First-principles data

Q: What does PBEsol ΔSCF on r2SCAN+rVV10 geometries give for a surface Co atom (bonded to 9 Co, and to C of the adsorbate; level with the adsorbate-free surface's top heavy atom; one of 2 alike) beside intact adsorbed C2H4 on bare Co(0001) (coverage 1.19 per nm²) (remark: about the mean of a spin-split line)?
A: The core-level Co 2p3/2 binding-energy shift (relative to the substrate's own line) is -0.15 eV.